Computed values

CdZn5Se4Te2 (space group Cm, no. 8), Hg replacing Zn (HgZn) (site 5 of 5), 1/15 substitution / HSE06 / theoretical max. energy gap near EF 1.487 eV / theoretical energy of the lowest unoccupied state relative to the highest occupied state 1.487 eV
(100)-oriented In2GaAs3 surface (space group Cmc21, no. 36), 12.3 Å thick film / rMS-RPBEl (remark: doubtful: it includes the strain energy of another functional's geometry) / surface energy per unit area 0.36 J/m^2
WPd3 (space group I4/mmm, no. 139) / PBEsol / near-Fermi-level density of states (DOS, window half-width ≈ 0.2 eV) 0.658 states/eV per atom / mean carrier speed at the Fermi energy 3.912 10⁵ m/s
MnRh (space group Pm-3m, no. 221), Au replacing Rh (AuRh), 1/16 substitution / LDA / near-Fermi-level density of states (DOS, window half-width ≈ 0.4 eV) 0.877 states/eV per atom / spin polarization P close to the Fermi level 43.10 % / net spin magnetic moment per cell 65 μB / maximum local spin moment 3.323 μB
Zr5NbFe3Zn3 (space group Cmm2, no. 35) / PBEsol (remark: doubtful: the cell and its end members may not have kept one structure) / energy of mixing ΔE_mix (reference states: Nb2FeZn and Zr2FeZn, both in space group P4/mmm) 8.096 meV per atom
Ti2NbPd8 (space group C2/m), (001) surface, 12.0 Å film / HSE06 (remark: doubtful: it includes the strain energy of another functional's geometry) / surface energy per unit area 1.84 J/m^2
Ca2AgIn (space group Fm-3m), (110) surface, 5.3 Å film / PBEsol / WF 3.07 eV
TaCrN (space group P31m) / PBEsol / bulk modulus B 298 GPa